formula; system; theory; remark; result
pristine W(110); "WF6 adsorbed on a full inhibitor layer of bis(dimethylamino)dimethylsilane (bound by SiMe2(NMe2)2 → SiC4H12N* + C2H6N*; 1.3 per nm²), less one molecule per cell,, 1.48 nm² cell, gas at 10 Pa"; transition-state theory on rev-vdW-DF2//r2SCAN+rVV10; "not checked against measurements; with estimated vibrations"; log₁₀ of the equilibrium fractional surface coverage of the undissociated molecule at 400 °C, reactions excluded 0.0
a-HfO2 (6.7 OH/nm²); "HfCl4 adsorbed on a full inhibitor layer of hexafluoroacetylacetone (enol) (bound by Hhfac + OH* → C5HO2F6* + H2O; 2.5 per nm²), less one molecule per cell,, 1.19 nm² cell, gas at 10 Pa"; transition-state theory on ωB97M-V//r2SCAN+rVV10; "not checked against measurements; one patch of a glass that a learned potential made; the reference layer relaxed to a lower form; with estimated vibrations"; log₁₀ of the equilibrium fractional surface coverage of the undissociated molecule at 250 °C, reactions excluded 0.0
bare Cu(111); "tricarbonyl(trimethylenemethane)ruthenium adsorbed on a full inhibitor layer of butyltrihydroxysilane (bound by Si(nBu)(OH)3 → SiC4H11O3* + ½ H2; 5.4 per nm²), less one molecule per cell,, 1.48 nm² cell, gas at 10 Pa"; transition-state theory on optB88-vdW//r2SCAN+rVV10; "not checked against measurements; the reference layer relaxed to a lower form; with estimated vibrations"; log₁₀ of the equilibrium fractional surface coverage of the undissociated molecule at 250 °C, reactions excluded -9.4
TiC (100), bare; MoOCl4 adsorbed, 1.21 nm² cell, gas at 10 Pa; transition-state theory on r2SCAN+rVV10; not checked against measurements; log₁₀ of the equilibrium fractional surface coverage of the undissociated molecule at 250 °C, reactions excluded 0.0